- SiO2/4H-SiC (polar faces), C vacancy (charge +2; 1.3 Å into the 4H-SiC from the interface at the Si face (0001) of 4H-SiC; nearest its centre are O at 0.3 Å, Si at 1.9 Å and Si at 2.0 Å) in a stack: PBEsol on HSE06 geometries (remark: atoms' shifts narrowly missed their lab check; one small model of the interface; atoms move off their sites) initial-state contribution to the defect-induced Si 2p binding-energy shift of an atom 3.6 Å from the defect's center 0.74 eV
- Si3N4/Si(001) interface, interstitial H (charge +1; 0.4 Å into the Si from the interface; nearest its centre are H at 0.0 Å, N at 1.0 Å and Si at 2.3 Å) in a stack: PBEsol on HSE06 geometries (remark: atoms' shifts narrowly missed their lab check; one small model of the interface) defect-induced Si 2p XPS binding energy shift in the initial-state approximation for the one atom of the higher-valued of 2 types located 2.9 Å from the center of the defect 0.41 eV, initial-state contribution to the defect-induced N 1s binding-energy shift of an atom 3.0 Å from the defect's center 0.45 eV, defect-induced initial-state Si 2p binding-energy shift averaged over 2 atoms 3.2 Å from the defect center (lower-valued of 2 site types at that distance) 0.30 eV, defect-induced Si 2p XPS binding energy shift in the initial-state approximation for the one atom of the higher-valued of 2 types located 3.2 Å from the center of the defect 0.37 eV, initial-state contribution to the defect-induced N 1s binding-energy shift of an atom 3.3 Å from the defect's center 0.46 eV, initial-state contribution to the defect-induced Si 2p binding-energy shift of an atom 3.4 Å from the defect's center 0.30 eV
- HfO2/SiO2/strained-Si0.75Ge0.25(001) stack (Si in-plane lattice parameter), C on Si's site with added H (charge 0; spin moment 1 μB; 3.1 Å into the Si0.75Ge0.25 from the Si0.75Ge0.25/SiO2 interface at the channel's upper face; nearest its centre are C at 0.6 Å, H at 0.6 Å and Si at 2.1 Å) in a stack: PBEsol on HSE06 geometries (remark: atoms' shifts narrowly missed their lab check; one small model of the interface; the alloy is an ordered stand-in) defect-induced initial-state Si 2p binding-energy shift averaged over 2 atoms 3.9 Å from the defect center (lower-valued of 2 site types at that distance) -0.03 eV, defect-induced Si 2p XPS binding energy shift in the initial-state approximation for the one atom of the higher-valued of 2 types located 3.9 Å from the center of the defect 0.10 eV, average initial-state Si 2p BE shift due to the defect for 3 atoms 4.0 Å from its center -0.08 eV, initial-state contribution to the defect-induced Si 2p binding-energy shift of an atom 4.2 Å from the defect's center -0.03 eV, initial-state contribution to the defect-induced Ge 2p binding-energy shift of an atom 4.3 Å from the defect's center 0.02 eV